When HfMnGe in I4/mmm is calculated with r2SCAN (remark: With all its spins parallel, the crystal lies 49 meV per spin above this order in r2SCAN, which is far more than in the model. So its spins don't follow the model, and none of these values can be relied on), the Curie–Weiss θ is 2670 K. When Sc2FeSi2 in Immm is calculated with r2SCAN, the Curie–Weiss θ is -301 K and the spin-wave velocity along the fastest direction is 72 km s⁻¹.